Simulation summary

## La2Ni2Ag [Cmmm], (151) slab, spin-restricted
r2SCAN+rVV10 results
surface energy per unit area: 1.1 J/m2

## Ba2PbO3 [P2_1/c], (011) slab
r2SCAN results
surface energy per unit area: 0.3 J/m2

## tetragonal GeS2 [I-42d], (100) surface
r2SCAN+rVV10 results
surface energy per unit area: 0.7 J/m2

## ThCr2Ge2C [P4/mmm], (101) slab
r2SCAN+rVV10 results
surface energy per unit area: 1.7 J/m2

## Ba8Sr8Ti15SnO48 [Imm2], (110) slab
r2SCAN results
surface energy per unit area: 1.1 J/m2

## Tl3V5O14 [P31m], (10-11) slab
r2SCAN results
remark: may be polar
surface energy per unit area: 0.5 J/m2

## Cs2KSbBr6 [Fm-3m], (210) slab
r2SCAN+rVV10 results
remark: perhaps lowered by a distortion
surface energy per unit area: 0.2 J/m2

## Tl2SnTe3 [Pnma], (111) slab
r2SCAN+rVV10 results
remark: perhaps lowered by a distortion
surface energy per unit area: 0.3 J/m2

## Ir2Si [Pnma], (011) slab
PBEsol results
surface energy per unit area: 2.5 J/m2

## Sr2NiTeO6 [P-1], (101) surface
r2SCAN results
remark: may be polar
surface energy per unit area: 1.7 J/m2

## Pt5B2 [C2/c], (100) slab
r2SCAN+rVV10 results
surface energy per unit area: 1.9 J/m2

## Fe5Sn [P-3m1], (01-12) surface
r2SCAN results
surface energy per unit area: 1.8 J/m2

## Cs3GeTe3 [C2/c], (31-1) slab
r2SCAN+rVV10 results
remark: may be polar
surface energy per unit area: 0.3 J/m2

## Ba3PdZn2 [Pnma], (201) surface
r2SCAN results
surface energy per unit area: 0.4 J/m2

## Ti3Cd3O [Fd-3m], (100) slab
PBEsol results
remark: perhaps lowered by a distortion
surface energy per unit area: 1.1 J/m2

## GeC6As2H18Cl4 [P21/c], (001) surface
r2SCAN+rVV10 results
surface energy per unit area: 0.1 J/m2

## Ag8Ga8TeSe7S8 [P1], (010) slab
r2SCAN results
surface energy per unit area: 0.4 J/m2

## Nb5W4 [I4/mmm], (110) slab
r2SCAN results
surface energy per unit area: 2.8 J/m2

## Hf3Zr2Ge3 [P63/mcm], (0001) surface
r2SCAN results
surface energy per unit area: 1.8 J/m2

## YCo2Ge2 [I4/mmm], (105) slab, spin-restricted
r2SCAN results
surface energy per unit area: 1.6 J/m2

## ZrNbN2 [P4/mmm], (110) slab
r2SCAN+rVV10 results
surface energy per unit area: 1.7 J/m2

## Hf2ZrFe9 [R-3m], (02-21) surface
r2SCAN results
surface energy per unit area: 2.5 J/m2

## Pd6CuZn2 [P4_2/mnm], (201) slab
r2SCAN results
surface energy per unit area: 1.6 J/m2

## Mg2ZnS3 [Cc], (010) slab
r2SCAN+rVV10 results
surface energy per unit area: 0.7 J/m2